Calculated properties

Compound, Case, Method, Remark, Result
"thermal ALD of Mo3Si on Si-terminated Mo3Si(110) from Mo((CH3)3CN)2(N(CH3)2)2, then Si2Cl6, then H2", "doses: 10 Pa for 2 s then 100 Pa for 10 s then 100 Pa for 10 s, with 5 s purges", a mean-field microkinetic model on rev-vdW-DF2 (worse than guessing on published processes), "this model missed its lab check; growth from the precursor alone may be false; the model has no sink for the precursor's carbon, so any that stays limits growth; saturation is unsure, as dense layers rebuild the surface; self-limited growth, off the film's composition, with solid Si3N4 favoured; the precursor alone deposits more if its residues can form a compound", net Mo gain per ALD cycle at a substrate temperature of 300 °C 4.0 atoms/nm²; net Si gain per ALD cycle at a substrate temperature of 300 °C 4.9 atoms/nm²
MoBr4/SiH3N(CH3)2 thermal ALD of MoSi2 on Mo/Si-terminated tetragonal MoSi2(110), "doses: 10 Pa for 2 s then 100 Pa for 10 s, with 5 s purges", a mean-field microkinetic model on optB88-vdW//rev-vdW-DF2 (worse than guessing on published processes), "this model missed its lab check; growth from the precursor alone may be false; saturation is unsure, as dense layers rebuild the surface; self-limited growth, with solid C favoured; the amount may depend on the film's assumed reach; the outcome rests on a by-product's vapour pressure, which is very unsure", net Mo gain per ALD cycle at a substrate temperature of 400 °C 18 atoms/nm²; net Si gain per ALD cycle at a substrate temperature of 400 °C 37 atoms/nm²
"thermal (plasma-free) ALD of Mo on Mo(110), MoI4 + B2H6 chemistry", "doses: 10 Pa for 2 s then 100 Pa for 10 s, with 5 s purges", a mean-field microkinetic model on RPBE//rev-vdW-DF2 (worse than guessing on published processes), "this model missed its lab check; unlimited, CVD-like growth from an endless supply of gas, with solid MoB2 favoured", net Mo gain per ALD cycle at a substrate temperature of 200 °C 2.2 atoms/nm²